Simulation summary

At the r2SCAN+rVV10 level, SbAs2Se6 (No. 15) shows a net spin moment of 0.00 μB per atom.

At the r2SCAN+rVV10 level, CsDySb2Se5 (No. 62) (remark: 4f moments left out) shows a net spin moment of 0.00 μB per atom.